{"compound": "Mg6PtIn2", "space_group": "P31m", "system": "cadmium replacing indium, on 1 of 12 sublattice sites", "method": "DFT-r2SCAN", "lattice constant a [Å]": 8.025, "c [Å]": 3.391, "average distance from the dopant site to its 11 nearest neighbors [Å]": 3.103, "relative variation of the volume per atom [%]": -0.420}
{"compound": "ordered Cd0.875Zn0.125S0.25Se0.75", "space_group": "Pm", "method": "DFT-r2SCAN", "lattice constant a [Å]": 7.375, "lattice parameter b [Å]": 4.243, "c [Å]": 14.08}
{"compound": "D019 MoIr3", "experiment": "a = 5.487, c = 4.385 Å (MgCd3 type)", "method": "DFT-r2SCAN", "lattice constant a [Å]": 5.511, "c [Å]": 4.397}
{"compound": "UOs3B2", "space_group": "P6/mmm", "experiment": "a = 5.523, c = 2.976 Å (hexagonal CeCo3B2 type, subcell)", "method": "DFT-PBEsol", "lattice constant a [Å]": 5.509, "c [Å]": 2.948}
{"compound": "AgInTe2", "space_group": "I-42d", "system": "yttrium replacing silver, on 1 of 8 sublattice sites", "method": "DFT-r2SCAN", "lattice constant a [Å]": 6.570, "c [Å]": 13.08, "average distance from the dopant site to its 4 nearest neighbors [Å]": 2.947, "relative variation of the volume per atom [%]": 3.510}
{"compound": "A15 Nb3Ge", "experiment": "a = 5.142 Å (A15, CVD, unirradiated, about 76 at% Nb, X-ray diffraction)", "method": "DFT-r2SCAN", "lattice constant a [Å]": 5.144}
{"compound": "PbZr3O7", "space_group": "P21/m", "system": "nitrogen replacing oxygen (site 6 of 7), on 1 of 28 sublattice sites", "method": "DFT-r2SCAN", "lattice constant a [Å]": 7.013, "lattice parameter b [Å]": 4.004, "c [Å]": 11.63, "average distance from the dopant site to its 4 nearest neighbors [Å]": 2.163, "relative variation of the volume per atom [%]": -0.671}
{"compound": "Mg14ZnSi", "space_group": "P-6m2", "method": "DFT-r2SCAN", "lattice constant a [Å]": 6.222, "c [Å]": 10.06}
{"compound": "Ir3Ni7", "space_group": "C2/m", "method": "DFT-r2SCAN", "lattice constant a [Å]": 12.96, "lattice parameter b [Å]": 3.619, "c [Å]": 5.079, "calculated density [g/cm³]": 14.09, "mean nearest-neighbor separation [Å]": 2.508, "angle between the a and c axes of the conventional cell [°]": 102.3}
{"compound": "RuCo8S8", "space_group": "I4/mmm", "system": "chlorine replacing sulfur (4-fold site), on 1 of 16 sublattice sites", "method": "DFT-r2SCAN", "lattice constant a [Å]": 6.929, "c [Å]": 9.802, "average distance from the dopant site to its 4 nearest neighbors [Å]": 2.156, "relative variation of the volume per atom [%]": 0.502}
{"compound": "Rh4NiZnIn2", "space_group": "P4/mmm", "method": "DFT-r2SCAN", "lattice constant a [Å]": 4.369, "c [Å]": 6.171}
{"compound": "ordered PbSn2S1.5Se1.5", "space_group": "P3m1", "method": "DFT-PBEsol", "lattice constant a [Å]": 4.165, "c [Å]": 20.44}
{"compound": "Ti2C", "space_group": "I41/amd", "system": "gadolinium replacing titanium, on 1 of 16 sublattice sites", "method": "DFT-PBEsol", "lattice constant a [Å]": 6.115, "c [Å]": 8.644, "average distance from the dopant site to its 3 nearest neighbors [Å]": 2.375, "relative variation of the volume per atom [%]": 3.472}
{"compound": "SrFe2OSe2", "space_group": "Pmmn", "system": "calcium replacing strontium, on 1 of 4 sublattice sites", "method": "DFT-r2SCAN", "remark": "not the ground state", "lattice constant a [Å]": 3.897, "lattice parameter b [Å]": 9.515, "c [Å]": 6.636, "average distance from the dopant site to its 2 nearest neighbors [Å]": 2.308, "relative variation of the volume per atom [%]": -1.168}
{"compound": "TaMoN", "space_group": "P4/nmm", "system": "Li substituting for Ta, 1 in 8", "method": "DFT-r2SCAN", "lattice constant a [Å]": 3.078, "c [Å]": 7.748, "average distance from the dopant site to its 5 nearest neighbors [Å]": 2.211, "relative variation of the volume per atom [%]": -0.775}
{"compound": "WAl12", "space_group": "Im-3", "system": "beryllium replacing aluminum, 4.17% Be substitution", "method": "DFT-r2SCAN", "lattice constant a [Å]": 7.508, "average distance from the dopant site to its 11 nearest neighbors [Å]": 2.745, "relative variation of the volume per atom [%]": -1.222}
{"compound": "Si-III", "system": "substitutional gallium atom, on 1 of 64 sublattice sites", "method": "DFT-r2SCAN", "lattice constant a [Å]": 6.647, "average distance from the dopant site to its 4 nearest neighbors [Å]": 2.435, "relative variation of the volume per atom [%]": 0.007}
{"compound": "Mg3Ir2ZnSi2", "space_group": "P3m1", "system": "Mn substituting for Mg (next to 4 Ir, 4 Mg and 3 Si), 1 in 12", "method": "DFT-r2SCAN", "lattice constant a [Å]": 4.132, "c [Å]": 8.637, "average distance from the dopant site to its 11 nearest neighbors [Å]": 2.789, "relative variation of the volume per atom [%]": -0.413}
{"compound": "Sc3C2Sb", "space_group": "P63/mmc", "system": "hafnium replacing scandium (3-fold site), on 1 of 18 sublattice sites", "method": "DFT-r2SCAN", "lattice constant a [Å]": 3.373, "c [Å]": 20.28, "average distance from the dopant site to its 3 nearest neighbors [Å]": 2.154, "relative variation of the volume per atom [%]": 0.239}
{"compound": "Ba2CaAu", "space_group": "P4/mmm", "system": "copper replacing gold, on 1 of 8 sublattice sites", "method": "DFT-r2SCAN", "lattice constant a [Å]": 4.042, "c [Å]": 10.42, "average distance from the dopant site to its 8 nearest neighbors [Å]": 3.419, "relative variation of the volume per atom [%]": -0.324}
{"compound": "AgIn2Po3At", "space_group": "P1", "system": "aluminum replacing indium (next to 4 Po), on 1 of 8 sublattice sites", "method": "DFT-PBEsol", "lattice constant a [Å]": 4.536, "lattice parameter b [Å]": 7.763, "c [Å]": 7.945, "average distance from the dopant site to its 4 nearest neighbors [Å]": 2.738, "relative variation of the volume per atom [%]": -1.296}
{"compound": "kesterite AgCuZnSnSe4", "system": "hafnium replacing tin, on 1 of 4 sublattice sites", "method": "DFT-r2SCAN", "lattice constant a [Å]": 5.839, "c [Å]": 11.54, "average distance from the dopant site to its 4 nearest neighbors [Å]": 2.533, "relative variation of the volume per atom [%]": -0.283}
{"compound": "LaCu4Ga6", "space_group": "P-6m2", "method": "DFT-r2SCAN", "lattice constant a [Å]": 7.058, "c [Å]": 4.077}
{"compound": "CoSn2", "space_group": "I4/mcm", "system": "platinum replacing tin, on 1 of 16 sublattice sites", "method": "DFT-r2SCAN", "lattice constant a [Å]": 6.282, "c [Å]": 5.392, "average distance from the dopant site to its 15 nearest neighbors [Å]": 3.089, "relative variation of the volume per atom [%]": -1.604}
{"compound": "Zr5Pt3", "space_group": "P-4m2", "method": "DFT-r2SCAN", "lattice constant a [Å]": 5.341, "c [Å]": 5.357, "calculated density [g/cm³]": 11.31, "mean nearest-neighbor separation [Å]": 2.733, "average nearest-neighbor distance around Pt (CN = 2) [Å]": 2.839}
{"compound": "MnP-type PtSi", "system": "zirconium replacing platinum, 25% Zr substitution", "method": "DFT-r2SCAN", "lattice constant a [Å]": 5.701, "lattice parameter b [Å]": 3.646, "c [Å]": 6.247, "average distance from the dopant site to its 10 nearest neighbors [Å]": 2.795, "relative variation of the volume per atom [%]": 7.647}
{"compound": "Zr2Pd9Ga", "space_group": "P4/mmm", "system": "hafnium replacing zirconium, on 1 of 4 sublattice sites", "method": "DFT-r2SCAN", "lattice constant a [Å]": 3.971, "c [Å]": 11.81, "average distance from the dopant site to its 12 nearest neighbors [Å]": 2.808, "relative variation of the volume per atom [%]": -0.213}
{"compound": "delta-Al3Ni2", "experiment": "a = 4.04 Å (δ, hP5), density = 4.9 g/cm³", "method": "DFT-r2SCAN", "lattice constant a [Å]": 4.007, "c [Å]": 4.861, "calculated density [g/cm³]": 4.872, "mean nearest-neighbor separation [Å]": 2.420, "average nearest-neighbor distance around Ni (CN = 11) [Å]": 2.530}
{"compound": "SrMgCu2Si2", "space_group": "P-3m1", "system": "silver replacing magnesium, on 1 of 4 sublattice sites", "method": "DFT-r2SCAN", "lattice constant a [Å]": 4.153, "c [Å]": 7.319, "average distance from the dopant site to its 12 nearest neighbors [Å]": 2.756, "relative variation of the volume per atom [%]": -0.092}
{"compound": "SrH12O6Cl2", "space_group": "P321", "system": "tellurium replacing chlorine, on 1 of 4 sublattice sites", "method": "DFT-HSE06", "lattice constant a [Å]": 8.226, "average distance from the dopant site to its 6 nearest neighbors [Å]": 2.529, "relative variation of the volume per atom [%]": 6.087}
{"compound": "RbKHgTe", "space_group": "F-43m", "method": "DFT-r2SCAN", "lattice constant a [Å]": 8.467}
{"compound": "IrCo10Ni3", "space_group": "P3m1", "system": "Cu substituting for Ni (site 1 of 3), 11.1% Cu", "method": "DFT-PBEsol", "lattice constant a [Å]": 2.503, "c [Å]": 27.93, "average distance from the dopant site to its 12 nearest neighbors [Å]": 2.489, "relative variation of the volume per atom [%]": 0.154}